Compound  Space group  Case  Method  Remark  Result
short-circuited metal-insulator-metal stack of Ru(0001), monoclinic P21/c HfO$_{2}$(001) and Ru(0001)  -  8 cation planes thick, clamped to the polar phase's lattice, twofold axis a along the polar phase's long axis, hcp Ru strained to fit the film, abrupt single-domain model, at the wider of its two interfaces  r2SCAN+rVV10  not checked against measurements; the electrode is strained by up to 6.4%  interface distance d from the film's terminal cations to the electrode's first atomic layer 2.81 Å; buckling of the first electrode layer 0.25 Å; net Bader charge on the half of the electrode adjacent to the interface 0.50 e/nm²; average Bader charge of the film's outermost O atoms -1.23 e; signed distance from the film's outermost cation plane to its outermost oxygen atom (outward positive) 1.07 Å
4H-carborundum  P6$_{3}$mc  boron–aluminum complex ($\mathrm{B_{C}}$–$\mathrm{Al_{Si}}$), 4H polytype, charge -1, spin 1/2, on the hexagonal site of Si and the quasi-cubic site of C, about Cs symmetry, nucleus: Si with 3 C at 1.89 to 1.90 Å and 1 B at 1.91 Å, 1.91 Å from the atom with the most spin  PBEsol on HSE06 geometries  -  net unpaired spin inside the atomic Voronoi polyhedron 0.015 electrons